DFT results

| crystal | case | theory | electronic energy of the sextet relative to the doublet [eV] | electronic energy difference E(quartet) − E(doublet) [eV] |
|---|---|---|---|---|
| gaseous MnCp(CO)2(OH2)⁺ | doublet, cation of: aquadicarbonyl(cyclopentadienyl)manganese | ωB97M-V//ωB97X-D3(BJ) | 0.29 | 0.48 |